Calculations on polar orthorhombic (Pca21) Hf₀.₅Zr₀.₅O₂ with Mg on 6.25% of the cation sites and compensating vacancies on 3.12% of the O sites ((111) film at 0% biaxial strain, one quasi-random Hf15Zr15Mg2O62 cell) with r2SCAN+rVV10 yield an average polar distortion amplitude per anion, measured from the fluorite positions of 0.243 Å.

With r2SCAN+rVV10, we obtain for polar orthorhombic (Pca21) ZrO₂ ((011) film at 0% biaxial strain) an average polar distortion amplitude per anion, measured from the fluorite positions of 0.288 Å and a (σ_xx + σ_yy)/2 with z along the plane normal, tensile positive of -0.1 GPa.

Calculations on polar orthorhombic (Pca21) ZrO2 with Sr on 6.25% of the cation sites and compensating vacancies on 3.12% of the O sites ((001) film at -2% biaxial strain, one quasi-random Zr30Sr2O62 cell) with r2SCAN+rVV10 yield an average polar distortion amplitude per anion, measured from the fluorite positions of 0.294 Å.